Relaxed structures from a DFT study of these cases:
- N on O's site with added H near the interface of amorphous Al2O3 on amorphous InGaZnO4
- N on O's site near the interface of amorphous Al2O3 on amorphous InGaZnO4

They can include metastable forms and reference structures, such as a clean host or a free molecule. Learned potentials proposed many of the starting structures, and made any amorphous part.

A periodic cell (Al52Ga20HIn20NO157Zn20, charge +3, net moment 1 μB), relaxed in r2SCAN:
271
Lattice="11 0 0 0 11 0 0 0 25.6374" pbc="T T T"
O 7.576 9.487 0.241
Ga 8.305 3.751 0.309
O 0.271 9.918 0.269
In 2.595 3.952 0.504
O 5.692 7.196 0.643
Zn 6.941 0.259 0.668
Zn 3.55 0.519 0.665
Ga 5.71 5.314 1.064
O 8.987 5.32 1.093
In 10.958 6.141 1.147
In 3.581 7.513 1.092
O 1.396 7.715 1.15
In 9.409 9.08 1.06
O 5.863 3.24 1.173
O 3.857 5.379 1.37
O 3.117 2.187 1.643
O 9.102 2.648 1.596
Zn -0.001 2.904 1.631
O 3.335 9.822 1.633
O 0.443 0.982 1.762
Zn 1.46 9.628 1.854
O 0.943 4.48 2.183
O 5.825 0.273 2.367
Ga 5.758 2.112 2.549
O 8.802 10.595 2.487
O 9.635 7.54 2.552
O 6.415 5.583 2.858
Zn 8.463 5.808 2.932
Ga 10.375 0.316 3.075
O 4.319 7.716 3.107
Ga 2.833 2.008 3.427
Zn 8.825 2.884 3.472
O 0.386 9.729 3.512
In 4.288 9.895 3.506
O 1.042 6.728 3.746
O 7.132 2.114 3.796
O 4.578 2.704 3.886
Zn 4.958 4.722 3.897
Ga 1.329 4.886 3.966
Ga 10.715 7.984 3.99
In 7.381 10.932 4.102
O 9.38 4.531 4.248
Zn 2.867 7.136 4.244
O 2.942 0.385 4.251
In 6.068 7.34 4.275
O 1.652 3.014 4.37
O 10.091 1.451 4.501
O 6.022 9.413 4.541
O 3.203 5.208 4.587
O 7.95 6.897 5.021
Zn 1.594 10.178 5.006
O 2.951 8.83 5.149
Ga 5.737 2.454 5.44
O 6.167 4.263 5.484
Zn 0.084 2.95 5.601
O 8.681 10.053 5.561
O 10.657 8.142 5.808
O 6.656 0.97 5.926
O 0.823 4.882 5.899
In 8.307 4.978 5.939
O 5.132 6.838 6.137
In 2.764 3.99 6.319
In 9.781 0.525 6.474
O 4.165 2.334 6.599
In 8.661 8.206 6.616
Zn 0.275 6.511 6.719
O 0.859 10.738 6.731
In 3.876 8.243 6.911
Zn 2.727 0.888 7.01
O 9.71 2.62 7.028
O 1.495 2.491 7.145
Zn 5.705 5.334 7.228
O 4.264 10.333 7.323
O 9.389 6.273 7.406
In 6.409 10.732 7.498
O 1.739 7.623 7.62
O 7.407 4.386 7.756
Ga 0.83 9.251 7.847
O 7.072 8.79 7.918
O 4.012 4.518 8.006
O 8.415 0.403 8.13
In 8.021 2.512 8.477
Ga 4.373 2.563 8.534
O 10.14 9.079 8.618
O 6.032 1.726 8.659
In 0.163 3.027 8.698
O 3.286 1.06 9.047
Zn 8.477 5.489 9.022
O 4.178 8.223 9.021
Ga 3.885 10.146 9.192
O 1.969 9.706 9.341
O 5.975 5.976 9.374
O 10.91 1.136 9.547
Zn 2.254 7.57 9.581
O 9.356 3.774 9.658
In 6.273 8.016 9.693
Ga 4.38 5.183 9.757
O 1.533 3.984 9.915
Zn 1.615 0.49 10.04
In 9.343 10.911 9.952
Ga 10.041 7.986 10.133
O 8.417 7.082 10.219
O 5.548 10.175 10.168
O 4.341 3.391 10.317
O 0.516 6.974 10.416
Zn 6.097 1.105 10.512
O 8.008 1.444 10.598
O 3.314 6.323 10.739
Ga 2.68 3.071 11.132
O 9.842 9.438 11.33
In 0.815 5.263 11.541
O 2.062 1.425 11.639
In 9.105 2.816 11.676
Ga 4.098 7.473 11.947
O 3.359 9.218 11.904
O 5.928 7.8 12.001
O 5.085 1.155 12.126
Zn 8.164 6.443 12.056
Zn 4.981 10.258 12.247
O 10.865 3.542 12.316
O 8.23 4.631 12.398
O 2.411 4.277 12.467
O 10.001 1.032 12.832
Ga 0.847 1.299 13.008
O 8.403 7.953 13.233
Ga 9.847 9.199 13.186
Ga 2.189 9.172 13.332
Ga 5.769 2.146 13.419
N 5.079 3.909 13.536
O 3.394 7.053 13.542
O 0.529 8.31 13.458
O 0.232 5.659 13.626
Zn 3.52 5.065 13.71
Ga 6.676 8.325 13.732
O 7.532 2.393 13.781
O 6.167 10.103 13.915
O 1.546 10.813 13.899
O 6.072 4.691 13.976
Al 0.072 3.966 14.103
Al 7.926 4.201 14.085
O 1.022 2.494 14.348
Al 0.524 6.989 14.68
In 9.257 1.197 14.834
O 9.538 10.055 14.762
O 9.458 3.594 14.878
O 3.108 9.18 15.005
O 7.75 5.712 15.062
O 5.774 7.571 15.205
H 4.069 1.134 15.25
O 5.036 1.399 15.253
Al 3.637 7.479 15.389
Al 6.146 10.861 15.528
O 4.126 5.718 15.589
Al 5.933 5.713 15.641
O 1.937 6.744 15.658
Al 2.008 10.45 15.651
O 3.071 3.472 15.824
O 10.25 7.329 15.814
O 0.665 4.273 16.048
O 7.659 0.497 16.111
Al 1.438 2.508 16.09
O 2.466 1.042 16.203
Al 2.399 5.092 16.207
Al 8.69 6.597 16.265
Al 9.881 9.063 16.258
O 8.188 8.364 16.417
O 0.572 9.717 16.381
O 10.62 1.855 16.536
Al 4.581 2.928 16.503
O 5.914 4.063 16.563
Al 9.873 3.557 16.735
O 5.516 9.744 16.711
Al 6.517 8.217 16.926
O 9.01 5.124 17.238
O 8.14 2.813 17.305
O 6.747 6.372 17.311
O 3.929 7.704 17.312
Al 7.338 4.352 17.601
O 2.802 10.21 17.649
Al 7.855 1.152 17.772
O 4.369 2.026 17.949
O 2.508 5.231 17.94
Al 4.247 9.329 17.889
O 1.609 2.58 18.026
Al 1.069 9.604 18.083
Al 2.705 1.082 18.161
Al 2.767 6.896 18.421
O 10.193 9.111 18.434
O 10.389 3.505 18.536
O 6.466 0.495 18.638
Al 10.904 1.76 18.607
O 1.403 7.972 18.583
O 9.324 0.762 18.68
Al 1.165 4.287 18.736
O 6.667 8.48 18.702
O 0.924 0.217 18.809
O 0.141 5.754 18.919
Al 9.474 5.061 19.219
Al 7.199 6.779 19.157
O 7.466 4.77 19.316
O 8.951 6.871 19.259
Al 10.718 7.447 19.261
Al 5.164 1.52 19.507
Al 9.479 10.275 19.621
O 4.547 9.353 19.664
Al 6.376 9.952 19.829
O 3.404 0.896 19.864
O 3.481 6.736 20.008
O 0.467 1.918 20.415
O 1.896 4.224 20.396
O 5.962 6.391 20.369
O 6.036 2.807 20.464
O 8.008 10.132 20.492
Al 0.971 0.206 20.714
Al 6.169 4.626 20.815
Al 4.858 7.758 20.802
O 2.075 9.784 20.838
O 5.604 0.358 20.9
O 9.761 4.747 20.943
O 0.108 7.51 20.992
O 10.453 10.356 21.047
Al 3.768 10.481 20.969
Al 2.958 5.465 21.117
Al 1.281 2.975 21.513
O 6.212 8.787 21.471
O 4.395 4.559 21.653
Al 6.633 1.667 21.843
Al 0.049 5.811 21.817
Al 1.668 8.196 21.785
O 3.608 8.281 22.029
Al 7.609 9.62 22.148
O 1.812 6.295 22.17
O 8.295 2.348 22.264
O 7.207 4.858 22.314
Al 8.899 4.206 22.412
O 0.989 0.498 22.517
O 2.687 2.46 22.526
O 0.394 3.964 22.639
O 3.873 10.953 22.763
Al 4.151 3.358 22.932
Al 10.608 10.251 22.864
O 7.014 0.108 23.018
O 9.079 9.086 22.992
O 5.619 2.387 23.138
O 9.79 5.953 23.1
Al 2.461 0.85 23.315
O 0.781 8.886 23.282
O 5.038 6.469 23.566
Al 6.587 5.776 23.709
Al 4.149 7.934 23.655
Al 5.362 10.854 23.744
Al 9.283 7.473 23.776
Al 8.723 1.727 23.887
O 10.014 0.532 24.196
O 9.324 3.548 24.231
O 7.585 7.184 24.201
Al 0.113 3.931 24.346
O 5.366 9.149 24.257
O 4.076 3.491 24.696
O 2.835 8.06 24.788
O 2.142 0.505 24.969
Al 5.725 2.656 25.027
Al 1.051 8.411 25.021
O 6.701 4.625 25.099
O 5.204 0.82 25.244
O 7.509 1.959 25.187
O 1.02 5.147 25.215
O 10.28 7.67 25.236
Al 6.56 8.24 25.205
O 0.608 2.573 25.354
Al 0.446 0.743 25.516

A periodic cell (Al52Ga20HIn20NO157Zn20, charge +3, net moment 1 μB), relaxed in r2SCAN:
271
Lattice="11 0 0 0 11 0 0 0 25.6374" pbc="T T T"
O 7.566 9.483 0.246
Ga 8.303 3.737 0.298
O 0.261 9.914 0.269
In 2.595 3.951 0.504
Zn 6.918 0.252 0.651
Zn 3.536 0.517 0.657
O 5.689 7.204 0.657
Ga 5.71 5.319 1.052
O 8.992 5.306 1.083
In 10.957 6.134 1.135
In 3.578 7.514 1.095
In 9.401 9.073 1.056
O 5.851 3.236 1.167
O 1.391 7.711 1.151
O 3.859 5.376 1.385
O 3.109 2.182 1.65
O 9.095 2.639 1.598
Zn 10.993 2.903 1.623
O 3.325 9.828 1.645
O 0.439 0.978 1.761
Zn 1.45 9.625 1.85
O 0.939 4.476 2.189
O 5.819 0.267 2.369
Ga 5.744 2.107 2.538
O 9.632 7.529 2.549
O 8.803 10.574 2.509
O 6.42 5.593 2.849
Zn 8.461 5.797 2.912
Ga 10.375 0.314 3.073
O 4.322 7.724 3.116
Ga 2.825 2.006 3.434
Zn 8.819 2.884 3.47
O 0.384 9.726 3.518
In 4.281 9.903 3.512
O 7.122 2.112 3.785
O 1.049 6.731 3.754
O 4.572 2.706 3.882
Zn 4.946 4.729 3.862
Ga 1.327 4.889 3.97
Ga 10.712 7.975 3.985
In 7.378 10.939 4.1
O 9.383 4.531 4.241
O 2.938 0.393 4.28
Zn 2.872 7.14 4.255
In 6.077 7.352 4.271
O 1.652 3.018 4.386
O 10.089 1.443 4.507
O 3.204 5.211 4.593
O 6.011 9.431 4.567
O 7.951 6.912 5.035
Zn 1.585 10.169 5.013
O 2.953 8.835 5.164
Ga 5.744 2.473 5.426
O 6.169 4.28 5.45
Zn 0.091 2.951 5.614
O 8.631 10.061 5.612
O 10.653 8.144 5.801
O 6.703 1.024 5.949
O 0.824 4.893 5.911
In 8.324 4.995 5.934
O 5.141 6.852 6.136
In 2.764 4 6.327
In 9.783 0.52 6.473
O 4.174 2.346 6.598
In 8.674 8.201 6.636
Zn 0.284 6.528 6.733
O 0.871 10.752 6.745
In 3.897 8.259 6.916
Zn 2.739 0.899 7.001
O 9.728 2.613 7.038
O 1.509 2.505 7.181
Zn 5.71 5.322 7.175
O 4.303 10.345 7.333
O 9.391 6.272 7.428
In 6.454 10.723 7.461
O 1.755 7.646 7.638
O 7.403 4.38 7.725
Ga 0.863 9.28 7.883
O 4.044 4.527 8.012
O 7.097 8.801 7.95
O 8.448 0.421 8.161
In 8.01 2.515 8.467
Ga 4.378 2.574 8.532
O 10.162 9.106 8.618
O 6.032 1.74 8.678
In 0.135 3.033 8.711
Zn 8.424 5.484 9.042
O 4.221 8.236 9.025
O 3.313 1.064 9.052
Ga 3.909 10.148 9.198
O 6.059 5.968 9.396
O 1.997 9.735 9.37
Zn 2.283 7.558 9.591
O 10.96 1.185 9.685
O 9.31 3.75 9.672
In 6.31 8.014 9.72
Ga 4.457 5.19 9.755
O 1.464 4.064 9.909
In 9.379 10.937 9.988
Zn 1.683 0.538 10.089
Ga 10.056 8.007 10.125
O 8.441 7.098 10.23
O 5.548 10.2 10.22
O 4.32 3.401 10.329
O 0.531 6.998 10.418
Zn 6.099 1.081 10.509
O 7.979 1.399 10.649
O 3.382 6.328 10.713
Ga 2.616 3.223 11.11
O 9.872 9.442 11.331
In 0.693 5.301 11.578
O 2.256 1.498 11.701
In 9.076 2.777 11.727
O 3.372 9.224 11.897
Ga 4.109 7.47 11.952
O 5.928 7.903 12.013
H 3.99 1.285 12.073
Zn 8.251 6.466 12.087
O 4.968 1.118 12.196
O 10.862 3.513 12.321
Zn 5.121 10.076 12.258
O 8.271 4.659 12.379
O 2.349 4.387 12.469
O 10.062 0.988 12.821
Ga 0.904 1.301 13.012
O 8.444 7.975 13.234
Ga 9.898 9.222 13.189
Ga 2.22 9.144 13.346
N 5.076 3.893 13.464
O 3.39 7.062 13.534
O 0.552 8.293 13.459
Ga 5.767 2.123 13.591
O 7.574 2.386 13.616
O 0.113 5.666 13.641
Zn 3.524 5.054 13.727
Ga 6.742 8.333 13.797
O 6.068 4.675 13.929
O 6.234 10.123 13.912
O 1.597 10.81 13.876
Al 0.051 3.961 14.13
Al 7.924 4.206 14.051
O 1.007 2.49 14.353
Al 0.506 6.979 14.697
In 9.3 1.169 14.844
O 9.571 10.042 14.768
O 9.425 3.564 14.876
O 7.738 5.712 15.034
O 3.121 9.17 15.013
O 5.241 1.458 15.242
O 5.77 7.561 15.195
Al 3.635 7.472 15.389
Al 6.141 10.926 15.54
O 4.124 5.712 15.567
Al 5.924 5.682 15.638
O 1.939 6.714 15.633
Al 2.042 10.466 15.652
O 3.069 3.452 15.806
O 10.248 7.315 15.847
O 0.65 4.274 16.029
O 7.728 0.438 16.123
Al 1.421 2.516 16.104
Al 2.418 5.067 16.207
O 2.348 1.038 16.288
Al 8.673 6.584 16.259
Al 9.888 9.056 16.282
Al 4.593 2.766 16.382
O 8.174 8.352 16.379
O 0.595 9.694 16.36
O 10.597 1.863 16.544
O 5.881 4.034 16.532
Al 9.829 3.539 16.746
O 5.523 9.747 16.691
Al 6.51 8.219 16.908
O 8.971 5.105 17.227
O 8.112 2.796 17.306
O 6.728 6.365 17.294
O 3.926 7.7 17.304
Al 7.287 4.322 17.591
O 2.811 10.197 17.659
Al 7.863 1.131 17.766
O 4.357 1.99 17.916
O 2.488 5.24 17.936
Al 4.26 9.331 17.873
Al 2.688 1.09 18.146
O 1.584 2.608 18.053
Al 1.082 9.609 18.062
Al 2.754 6.902 18.411
O 10.172 9.113 18.397
O 10.357 3.505 18.54
O 6.466 0.486 18.631
Al 10.899 1.766 18.616
O 1.386 7.973 18.577
O 9.322 0.769 18.698
Al 1.147 4.296 18.734
O 6.654 8.476 18.686
O 0.912 0.21 18.811
O 0.116 5.754 18.904
Al 7.178 6.771 19.137
Al 9.448 5.059 19.203
O 8.93 6.87 19.237
Al 10.702 7.447 19.241
O 7.436 4.768 19.304
Al 5.15 1.523 19.477
Al 9.479 10.272 19.61
O 4.545 9.356 19.659
Al 6.373 9.953 19.815
O 3.385 0.911 19.864
O 3.464 6.743 20.002
O 0.454 1.912 20.423
O 1.873 4.238 20.4
O 5.947 6.397 20.365
O 6.013 2.811 20.453
O 8.006 10.117 20.481
Al 0.967 0.2 20.706
Al 6.153 4.63 20.804
Al 4.845 7.766 20.79
O 2.079 9.781 20.842
O 5.596 0.363 20.888
O 9.739 4.756 20.933
O 0.095 7.51 20.976
O 10.452 10.339 21.038
Al 3.765 10.498 20.951
Al 2.943 5.474 21.113
Al 1.27 2.978 21.506
O 6.199 8.79 21.472
O 4.38 4.57 21.656
Al 6.615 1.674 21.825
Al 0.032 5.813 21.801
Al 1.66 8.191 21.775
O 3.599 8.256 22.033
Al 7.603 9.618 22.137
O 1.792 6.295 22.17
O 8.28 2.348 22.254
O 7.195 4.856 22.308
Al 8.89 4.201 22.4
O 0.978 0.485 22.517
O 2.672 2.461 22.529
O 0.368 3.956 22.631
O 3.866 10.952 22.754
Al 4.137 3.36 22.926
Al 10.601 10.242 22.854
O 7.01 0.11 23.012
O 9.069 9.084 22.99
O 5.606 2.387 23.133
O 9.783 5.95 23.097
Al 2.451 0.845 23.306
O 0.77 8.876 23.279
O 5.032 6.463 23.607
Al 6.584 5.772 23.705
Al 4.142 7.929 23.656
Al 5.355 10.852 23.731
Al 9.278 7.47 23.77
Al 8.704 1.713 23.872
O 10.001 0.526 24.192
O 9.312 3.539 24.227
O 7.581 7.18 24.204
Al 0.102 3.925 24.338
O 5.359 9.149 24.256
O 4.068 3.49 24.695
O 2.83 8.065 24.796
O 2.132 0.502 24.964
Al 5.715 2.653 25.019
Al 1.045 8.409 25.016
O 6.699 4.623 25.099
O 5.192 0.815 25.238
O 7.498 1.953 25.183
O 1.019 5.135 25.212
O 10.274 7.665 25.235
Al 6.551 8.236 25.199
O 0.596 2.569 25.353
Al 0.433 0.74 25.505

A periodic cell (Al52Ga20HIn20NO157Zn20, charge +3, net moment 1 μB), relaxed in r2SCAN:
271
Lattice="11 0 0 0 11 0 0 0 25.6374" pbc="T T T"
O 7.571 9.485 0.232
O 0.267 9.912 0.25
Ga 8.293 3.744 0.321
In 2.578 3.938 0.517
Zn 6.949 0.258 0.679
Zn 3.554 0.519 0.676
O 5.689 7.186 0.656
Ga 5.694 5.301 1.076
O 8.981 5.308 1.11
In 3.57 7.503 1.086
O 1.387 7.713 1.147
In 9.404 9.079 1.057
O 5.858 3.221 1.186
In 10.953 6.133 1.166
O 3.842 5.373 1.356
O 9.079 2.633 1.605
Zn 10.977 2.886 1.635
O 3.336 9.815 1.628
O 3.109 2.178 1.658
O 0.426 0.966 1.758
Zn 1.459 9.637 1.839
O 0.939 4.45 2.184
O 5.826 0.265 2.369
O 9.637 7.536 2.54
O 8.791 10.595 2.474
Ga 5.769 2.099 2.57
O 6.4 5.55 2.866
Zn 8.46 5.801 2.954
Ga 10.365 0.3 3.083
O 4.305 7.695 3.096
Ga 2.837 1.988 3.442
Zn 8.824 2.86 3.487
O 0.391 9.722 3.501
In 4.277 9.871 3.506
O 1.034 6.694 3.718
O 7.134 2.084 3.836
O 4.583 2.673 3.91
Zn 4.969 4.684 3.929
Ga 1.327 4.856 3.968
Ga 10.73 7.974 3.967
In 7.368 10.902 4.114
Zn 2.857 7.105 4.226
O 2.938 0.362 4.258
O 9.395 4.506 4.253
In 6.05 7.308 4.265
O 1.657 2.994 4.388
O 10.102 1.451 4.502
O 6.02 9.372 4.51
O 3.205 5.184 4.583
O 7.949 6.855 4.973
Zn 1.586 10.157 5.017
O 2.931 8.796 5.133
Ga 5.744 2.411 5.473
O 6.178 4.225 5.509
O 8.742 10.039 5.489
Zn 0.093 2.938 5.62
O 10.67 8.122 5.781
O 0.836 4.874 5.906
In 8.319 4.956 5.94
O 6.617 0.897 5.961
O 5.116 6.806 6.133
In 2.775 3.984 6.328
In 9.768 0.516 6.468
In 8.666 8.193 6.542
O 4.173 2.336 6.631
Zn 0.287 6.51 6.71
O 0.852 10.737 6.736
In 3.869 8.228 6.898
Zn 2.746 0.88 7.008
O 9.72 2.611 7.045
O 1.511 2.488 7.173
Zn 5.716 5.317 7.238
O 4.183 10.323 7.284
O 9.403 6.272 7.381
O 1.736 7.631 7.631
In 6.374 10.731 7.608
O 7.432 4.395 7.768
O 7.063 8.742 7.785
Ga 0.847 9.271 7.874
O 4.007 4.528 8.026
O 8.421 0.397 8.132
In 8.034 2.518 8.501
Ga 4.377 2.579 8.573
O 10.156 9.093 8.627
O 6.047 1.794 8.703
In 0.175 3.02 8.716
Zn 8.525 5.493 9.008
O 4.171 8.214 9.036
O 3.314 1.056 9.076
Ga 3.883 10.141 9.163
O 5.978 5.984 9.372
O 1.973 9.704 9.378
O 10.948 1.143 9.588
Zn 2.241 7.539 9.58
In 6.316 8.027 9.598
O 9.379 3.782 9.681
Ga 4.383 5.209 9.768
O 5.694 10.21 9.824
In 9.376 10.912 9.943
O 1.512 4.003 9.966
Zn 1.657 0.503 10.076
Ga 10.05 7.989 10.127
O 8.412 7.112 10.167
O 4.318 3.429 10.352
O 0.506 6.954 10.428
Zn 6.136 1.026 10.528
O 8.041 1.434 10.601
O 3.337 6.35 10.783
Ga 2.674 3.11 11.174
O 9.853 9.433 11.327
In 0.745 5.242 11.575
O 2.101 1.447 11.68
In 9.081 2.821 11.711
Ga 4.168 7.593 11.868
O 3.408 9.333 11.915
Zn 8.053 6.508 11.995
O 6.001 7.793 11.98
O 5.168 1.175 12.149
O 10.863 3.492 12.38
O 8.298 4.714 12.384
O 2.37 4.278 12.553
Zn 4.773 10.433 12.656
O 10.027 0.993 12.845
Ga 0.855 1.296 13.021
O 8.41 7.961 13.238
Ga 9.85 9.199 13.174
Ga 2.197 9.146 13.345
N 5.135 3.955 13.427
Ga 5.835 2.162 13.491
Zn 3.634 5.235 13.504
O 3.439 7.182 13.483
O 0.536 8.307 13.451
O 0.2 5.66 13.643
O 7.644 2.448 13.676
Ga 6.691 8.346 13.737
O 1.585 10.813 13.898
O 6.115 4.707 13.961
O 6.189 10.113 13.979
Al 7.984 4.269 14.06
Al 0.103 3.969 14.151
O 1.083 2.481 14.387
Al 0.514 6.997 14.681
In 9.212 1.159 14.795
H 2.895 3 14.835
O 9.546 10.034 14.758
O 9.475 3.644 14.927
O 3.147 9.216 15.004
O 7.751 5.738 15.077
O 5.301 1.48 15.206
O 5.769 7.574 15.203
Al 3.67 7.511 15.369
O 4.114 5.718 15.495
Al 5.928 5.705 15.626
O 1.962 6.769 15.607
Al 6.151 10.932 15.575
O 3.211 3.404 15.667
Al 2.035 10.478 15.66
O 10.264 7.323 15.843
O 0.788 4.261 16.002
Al 2.442 5.108 16.126
O 7.734 0.441 16.163
Al 1.214 2.436 16.188
O 2.308 1.071 16.297
Al 8.697 6.6 16.28
Al 9.886 9.067 16.264
Al 4.737 2.72 16.387
O 8.192 8.353 16.433
O 0.582 9.719 16.373
O 10.5 1.864 16.533
O 5.865 4.076 16.563
O 5.524 9.757 16.722
Al 9.692 3.504 16.787
Al 6.515 8.224 16.927
O 8.037 2.82 17.345
O 8.96 5.118 17.261
O 6.711 6.367 17.327
O 3.936 7.704 17.29
Al 7.253 4.394 17.631
O 2.804 10.214 17.645
Al 7.858 1.139 17.803
O 4.35 2.005 17.909
O 2.529 5.217 17.869
Al 4.248 9.334 17.88
O 1.553 2.608 18.053
Al 1.071 9.618 18.078
Al 2.679 1.093 18.154
Al 2.764 6.889 18.384
O 10.192 9.125 18.432
O 10.336 3.502 18.537
O 6.452 0.496 18.639
O 1.401 7.971 18.554
O 9.314 0.787 18.741
Al 10.878 1.779 18.719
Al 1.16 4.316 18.7
O 6.659 8.485 18.706
O 0.913 0.23 18.829
O 0.124 5.758 18.867
Al 9.453 5.072 19.221
Al 7.186 6.793 19.174
Al 10.719 7.452 19.242
O 7.443 4.789 19.343
O 8.944 6.88 19.257
Al 5.145 1.532 19.492
Al 9.475 10.27 19.638
O 4.534 9.36 19.659
Al 6.363 9.955 19.833
O 3.384 0.921 19.858
O 3.464 6.734 19.979
O 1.879 4.244 20.371
O 5.943 6.404 20.382
O 0.453 1.918 20.466
O 6.015 2.815 20.456
O 7.997 10.128 20.495
Al 0.971 0.196 20.739
Al 6.148 4.636 20.827
Al 4.837 7.769 20.791
O 2.082 9.782 20.837
O 5.583 0.368 20.89
O 9.761 4.751 20.939
O 0.115 7.501 20.97
Al 3.767 10.507 20.961
Al 2.948 5.478 21.106
O 10.451 10.348 21.059
Al 1.288 3.005 21.516
O 6.191 8.798 21.467
O 4.375 4.564 21.652
Al 6.614 1.674 21.844
Al 0.043 5.815 21.824
Al 1.665 8.192 21.785
O 3.596 8.252 22.03
O 1.805 6.293 22.17
Al 7.594 9.62 22.152
O 8.281 2.352 22.259
O 7.194 4.862 22.319
Al 8.887 4.215 22.41
O 0.992 0.472 22.537
O 2.681 2.462 22.523
O 0.398 3.983 22.644
O 3.869 10.952 22.762
Al 4.139 3.368 22.943
Al 10.598 10.241 22.879
O 6.992 0.109 23.01
O 9.063 9.082 22.995
O 5.611 2.403 23.138
O 9.773 5.958 23.09
Al 2.461 0.853 23.325
O 0.764 8.865 23.277
O 5.021 6.444 23.587
Al 6.576 5.767 23.725
Al 4.139 7.914 23.657
Al 9.268 7.47 23.783
Al 5.352 10.838 23.752
Al 8.717 1.735 23.884
O 10.002 0.532 24.191
O 9.315 3.553 24.226
O 7.572 7.176 24.207
O 5.356 9.132 24.256
Al 0.103 3.934 24.351
O 4.06 3.476 24.707
O 2.823 8.052 24.784
O 2.144 0.516 24.979
Al 5.716 2.647 25.035
Al 1.039 8.395 25.02
O 6.689 4.613 25.11
O 5.201 0.812 25.243
O 7.503 1.956 25.184
O 1.007 5.147 25.224
O 10.268 7.661 25.238
Al 6.55 8.232 25.215
O 0.593 2.571 25.353
Al 0.441 0.739 25.515
